Compound & Case & Theory & Remark & Result \\
\hline
H/Ge(110) at a coverage of one H on every top-layer Ge atom & etch step (*Ge)(*GeH)2Ge(CH3) + H2O(g) → (*Ge)(*GeH)Ge(CH3)(OH) + *GeH2 (H2O breaking the Ge-Ge chain bond), cell area 1.36 nm² & r²SCAN+rVV10 & the saddle covers only part of the step & change in surface-normal dipole per cell at the TS vs. the pre-reaction surface (outward positive) -0.01 e Å; Hirshfeld atomic charge q(O) of the reacting atom at the TS -0.19 e; Hirshfeld atomic charge q(H) of the reacting atom at the TS 0.03 e \\
clean GaAs(110) surface & etch step ClF3(g) → ClF (on 1 As) + 2 F (each on 1 Ga) (ClF3 breaking its Cl-F bond), cell area 1.35 nm² & r²SCAN+rVV10 & a lower product lies off this path & change in outward dipole moment per cell from the initial surface to the adsorbed products -0.33 e Å \\
otherwise adsorbate-free GaP(110) & reaction PH3(g) + Cl* → PH2* + HCl(g) (exchange with a surface group; the molecule's H atom bonds to the surface group's Cl atom, and the rest of the molecule stays on the surface) at a surface Ga atom, H adsorbed on a neighboring P atom, simulation cell of 1.25 nm² & r²SCAN+rVV10 & the saddle may be that of another motion & out-of-plane dipole moment change per cell from the starting surface to the transition state (outward positive) 0.32 e Å \\
4H-SiC(11$\bar{2}$0) with an adlayer of H & neutral As atom on Si's site, cell area 1.07 nm² & r²SCAN+rVV10 & - & change in the cell's outward dipole (with As in the top atomic layer, from the slab with As in the fifth atomic layer) 0.01 e Å; change in the cell's outward dipole (with As in the second atomic layer, from the slab with As in the fifth atomic layer) 0.18 e Å; change in the cell's outward dipole (with As in the third atomic layer, from the slab with As in the fifth atomic layer) 0.10 e Å; change in the cell's outward dipole (with As in the fourth atomic layer, from the slab with As in the fifth atomic layer) 0.04 e Å; change in the cell's outward dipole (with As in the top atomic layer, without that site's H, from the slab with As in the fifth atomic layer) 0.01 e Å \\
amorphous Si$_{3}$N$_{4}$ terminated with 4.3 F atoms and 4.3 NH groups per nm² & etch step (*N)3SiF + H(g) → (*N)2SiHF + *N• (H• breaking the Si-N back bond, from the Si side), before the step the site Si has bonds of 1.58 (to F) and 1.73, 1.77 and 1.80 Å (to N), of which the 1.80 Å one breaks, 1.16 nm² slab cell & r²SCAN+rVV10 & its edge-sharing tetrahedra may be unusually reactive; one patch of a glass that a learned potential made; one site of one small amorphous model; the surface is metastable, as it has a lower form & change in outward dipole moment per cell from the initial surface to the adsorbed products -0.04 e Å \\
otherwise clean AlAs(110) & reaction CH3* → CH2* + H* (decomposition of an adsorbed fragment; the group's H moves to a surface Al atom that is two bonds from its site, and its C atom bonds to a surface As atom that is bonded to its site) at two bonded surface atoms (Al-CH3 and As-H), 1.36 nm² cell & r²SCAN+rVV10 & - & out-of-plane dipole moment change per cell from the starting surface to the transition state (outward positive) 0.19 e Å; change in the cell's outward dipole with the products adsorbed, from the surface before the step 0.02 e Å \\
hydroxylated α-Al$_{2}$O$_{3}$(0001) (15.3 bridging OH nm⁻²) & reaction O-H* + Ge2H6 → O-GeH3* + GeH4 (first ligand exchange; GeH3 = germyl), cell area 1.37 nm² & r²SCAN+rVV10 & - & change in slab dipole per cell along the outward normal from before to after the step, once any volatile product has left -0.06 e Å \\
clean AlN(10$\bar{1}$0) surface & reaction Zn(C2H5)2(g) → ZnC2H5* + C2H5* (dissociative adsorption; ZnC2H5 goes to the N atom and C2H5 to the Al atom) at two bonded surface atoms (bare Al and bare N), cell area 1.23 nm² & r²SCAN+rVV10 & - & change in the cell's outward dipole with the products adsorbed, from the surface before the step 0.12 e Å \\
amorphous Si2N2O with 1.7 NH2, 3.4 OH and 3.4 NH per nm² & etch step (*N)(*O)2SiF + HCl(g) → (*N)(*O)SiClF + *OH (HCl breaking the Si-O back bond), at the Si that starts bonded to F at 1.59, O at 1.62, O at 1.62 and N at 1.70 Å, whose 1.62 Å bond breaks, 1.18 nm² cell & r²SCAN+rVV10 & its edge-sharing tetrahedra may be unusually reactive; one patch of a glass that a learned potential made; one site of one small amorphous model; the surface is metastable, as it has a lower form & change in outward dipole moment per cell from the initial surface to the adsorbed products 0.07 e Å \\
Si(100)-(2×1), with one H on each dimer atom & reaction Si-H* + Mg(EtCp)2 → Si-Mg(EtCp)* + EtCpH (ligand exchange on a hydrogen-ended surface), 1.18 nm² cell & r²SCAN+rVV10 & - & out-of-plane dipole moment change per cell from the starting surface to the transition state (outward positive) 0.24 e Å; Hirshfeld atomic charge q of the Si reaction center at the transition state -0.01 e; Hirshfeld atomic charge q of the H reaction center at the transition state -0.01 e; Hirshfeld atomic charge q of the Mg reaction center at the transition state 0.45 e; change in slab dipole per cell along the outward normal from before to after the step, once any volatile product has left 0.24 e Å \\
a-InGaZnO$_{4}$ surface with an areal OH density of 6.9 × 10¹⁴ cm⁻² & reaction O-SnCl3* + H2O → O-SnCl2(OH)* + HCl (co-reactant's ligand exchange; following O-H* + SnCl4 → O-SnCl3* + HCl; the grafted Sn is bonded to one O and one OH of the surface), cell area 1.16 nm² & r²SCAN+rVV10 & one patch of a glass that a learned potential made & change in slab dipole per cell along the outward normal from before to after the step, once any volatile product has left 0.33 e Å \\
H-terminated Si$_{0.5}$Ge$_{0.5}$(100)-(2×1) with one H per dimer atom & etch step (*Si)2(*SiH)GeH → the surface without it + GeH2(g) (GeH2 leaving, with its neighbour's H), at the Ge that starts bonded to H at 1.54, Si at 2.40, Si at 2.41 and Si at 2.44 Å, whose 2.41 Å bond breaks, whose 2.40 Å bond breaks, whose 2.44 Å bond breaks, 1.22 nm² cell & r²SCAN+rVV10 & one random arrangement of the alloy; the saddle covers only part of the step & change in surface-normal dipole per cell at the TS vs. the pre-reaction surface (outward positive) -0.05 e Å; Hirshfeld atomic charge q(Ge) of the reacting atom at the TS 0.12 e; Hirshfeld atomic charge q(H) of the reacting atom at the TS -0.06 e \\
α-cristobalite SiO$_{2}$(101) surface with 4.9 single silanol groups/nm² & reaction O-SiH2(NHtBu)* + MeOH → O-SiH2(OMe)* + tBuNH2 (co-reactant's ligand exchange; following O-H* + SiH2(NHtBu)2 → O-SiH2(NHtBu)* + tBuNH2; the grafted Si is bonded to one O of the surface), cell area 1.63 nm² & r²SCAN+rVV10 & - & change in slab dipole per cell along the outward normal from before to after the step, once any volatile product has left 0.12 e Å \\
bare anatase TiO2(101) & reaction AlMe2(OiPr) → AlMe(OiPr)* + Me* (dissociative adsorption), 1.16 nm² cell & r²SCAN+rVV10 & - & change in the cell's outward dipole with the products adsorbed, from the surface before the step 0.28 e Å \\
bare bixbyite In2O3(111) & etch step Cl2(g) → Cl (on 1 In and 1 O) + Cl (on 2 In), with the surface's In-O parted (Cl2 breaking its Cl-Cl bond), 1.78 nm² cell & r²SCAN+rVV10 & - & change in outward dipole moment per cell from the initial surface to the adsorbed products -0.10 e Å \\
diamond(100)-(2×1) with each dimer atom capped by one H & etch step (*C)2(*CH)CH + HF(g) + HF(g) → (*C)2(*CH)CF + HF(g) + H2(g) (HF replacing H, with a second HF as the proton's relay), cell area 1.01 nm² & r²SCAN+rVV10 & - & dipole moment change Δμ$_{z}$ per cell (z pointing out of the surface, after minus before the step, any volatile product removed) -0.17 e Å \\